DFT results

When Cu_2 on Si(100)-(2×1) fully terminated by F at one F per dimer atom (lowest form found, including any reaction with the surface) is calculated with r2SCAN+rVV10 (remark: this method missed its lab check; an atom lies within the surface; it reacts with the surface, and a lower structure may well be missing), the energy per metal atom referenced to the bulk phase of the metal is 1.41 eV and the Eb = (E_slab + n E_atom − E_cluster/slab)/n is 2.73 eV.